Calculated properties

Al4CO4 (Cmc21) was studied in DFT-r2SCAN, where its phononic thermal conductivity κph parallel to the crystallographic a axis at 300 K from the BTE at the r2SCAN level equals 59.75 W/mK, its κL along b at 300 K (r2SCAN, phonon BTE) equals 37.10 W/mK, its lattice thermal conductivity along the c axis at 300 K (BTE, r2SCAN) equals 46.35 W/mK, its MFP below which phonons contribute 50% of κ_lat at 300 K (r²SCAN, BTE) equals 201.1 nm, its average LTC at 300 K excluding isotope scattering, from r2SCAN Boltzmann transport calculations equals 47.82 W/mK and its relative weight of four-phonon processes in the scattering of heat-conducting phonons at 300 K (r2SCAN Boltzmann transport) equals 3.0 %.
BaMg₄Pb₂ (P4₂/mnm) (treated as non-magnetic) was studied in DFT-r2SCAN, where its formation energy equals -0.34 eV/atom.
Zn2VN3 (Cmc21) was studied in r2SCAN's bands fitted to HSE06's (with spin-orbit coupling), where its energy gap Eg of the band structure used, at the HSE06+SOC level equals 2.34 eV.
Sc₂GeTe₄ (C2/m) was studied in G0W0 with spin-orbit coupling, where its calculated bandgap energy equals 0.91 eV.
Within DFT-r2SCAN, Sr3Rh2 (Cmmm) is found to have a mean atomic volume of 32.5 Å³ per atom.
The (111) surface of Tc₂Co (Cmcm) was studied in DFT-r2SCAN, where its workfunction equals 4.37 eV.
C₆H₅ON₂Cl (P2₁/c) was studied in the Bethe-Salpeter equation (on r2SCAN's bands, from G0W0's gap), where its calculated energy of the lowest optically active exciton (with Eg from G0W0) equals 4.93 eV.
Within DD-RSH-CAM with spin-orbit coupling, Mg₆N₃I₂Br (P3̄m1) is found to have a calculated bandgap energy of 1.29 eV.
Hg4BeS5 (I-4) was studied in DFT-r2SCAN, where its rigidity modulus equals 21 GPa and its E equals 56 GPa.
Within DFT-r2SCAN, Cu₅Ag (P4/mmm) is found to have a r2SCAN λ⟨ω²⟩ with spin-orbit correction where applied of 50 meV² and a r2SCAN logarithmically averaged phonon energy ħω_log, with the spin-orbit coupling correction if any of 15.2 meV.
Hf₅Si₃N (P6₃/mcm) was studied in DFT-r2SCAN, where its formation energy equals -1.11 eV/atom.
Within r2SCAN+rVV10, CaPdIn (P-62m) is found to have a calculated bandgap energy of 0.00 eV.
Within phonons alone in r2SCAN, at 300 K, NbVC (P3m1) is found to have an electron mean free path λ at 300 K (r2SCAN) of 10.0 nm.
3C-SiC (F-43m) was studied in DFT-r2SCAN, where its calculated bandgap energy equals 1.71 eV. Experimentally, SiC (F-43m) has a band gap of 2.4 eV (beta).
MnCrF₅ (C2/c) was studied in DFT-HSE06 (remark: without scattering by spins), where its phonon thermal conductivity along a at 300 K from the BTE with HSE06 force constants equals 3.03 W/mK, its HSE06-BTE κl ∥ b at 300 K equals 1.42 W/mK, its HSE06 κph(300 K) along the crystallographic c axis from the Peierls–Boltzmann equation equals 2.13 W/mK, its directionally averaged lattice thermal conductivity κL of the isotopically pure crystal at 300 K from the HSE06 phonon BTE equals 2.24 W/mK and its maximum directional lattice thermal conductivity κ_lat at T = 300 K (BTE with HSE06 force constants) equals 3.16 W/mK.
Bi4Te5S (R-3m) was studied in rev-vdW-DF2, where its density equals 7.50 g/cm^3 and its E_hull (compound itself excluded from the hull) equals 3 meV atom⁻¹.
The (401̄) surface of PdSiS₃ (C2/m) was studied in DFT-r2SCAN, where its surface energy σ equals 0.04 J/m².
Mg₃SeS₂ (Cc) was studied in DFT-r2SCAN, where its calculated bandgap energy equals 3.75 eV.
Within r2SCAN+rVV10, the (001) surface of BaGe₂P₂ (P4₂mc) is found to have a surface energy σ of 0.87 J/m².
Within r2SCAN+rVV10, KTa₂Te₄ (Pmm2) is found to have a density of 7.01 g/cm^3, an E_hull (compound itself excluded from the hull) of 26 meV atom⁻¹ and a cohesive energy Ec of 4.54 eV/atom.
Within DFT-r2SCAN, Ca₂PF (R3̄m) is found to have a formation energy of -2.22 eV/atom.
The (310) surface of AgZnGaTe₃ (C222₁) was studied in r2SCAN+rVV10, where its surface energy σ equals 0.41 J/m².
HfGeTe₃ (Pnma) was studied in DFT-r2SCAN, where its mean atomic volume equals 33.5 Å³ per atom.
Within DFT-r2SCAN, La₃AlC₃ (Pnma) is found to have a daylight transmittance at a film thickness of 10 nm of 29 %, a plasmonic figure of merit −ε′/ε″ at 633 nm of 0.00, a R at 633 nm of 44 %, a difference in reflectivity between polarization directions at a wavelength of 633 nm of 4 points, a mean interband contribution to Im ε between 800 and 2500 nm of 8.3 and a mean absorption cross section per unit volume of a small sphere in water at wavelengths from 700 to 1350 nm of 2.76 μm² per μm³.